DFT results

adsorbate-free Rh(111), surface Rh atom (bonded to H and 9 Rh, and to Si of the adsorbate; 0.1 Å above the adsorbate-free surface's top heavy atom; one of 6 alike) beside reacted trisilylamine (split into H3NSi3 (on Rh) and 6 × H (on Rh)), surface coverage 1.01 nm⁻² | r2SCAN on r2SCAN+rVV10 geometries (remark: other products may be lower) | Bader charge of Rh (ground state) -0.34 e | Bader charge of Rh (with the core hole, counting its charge) -0.39 e